DFT results

[r2SCAN meta-GGA] Ba3OS2 (space group P-3m1), +0.8% uniaxial strain along [1-100]: lowest optical phonon frequency at Γ (imaginary shown as negative) = 53.64 cm⁻¹
[r2SCAN+D3(BJ)-ATM] tetragonal SnGe2SiTe8 (space group #81): lowest optical phonon frequency at Γ (imaginary shown as negative) = 28.54 cm⁻¹
[HSE06 hybrid DFT] LaTi2Ga2 (space group I4/mmm) (remark: doubtful): lowest optical phonon frequency at Γ (imaginary shown as negative) = 105.7 cm⁻¹
[HSE06 hybrid DFT] NiPt (space group R-3m): lowest optical phonon frequency at Γ (imaginary shown as negative) = 134.6 cm⁻¹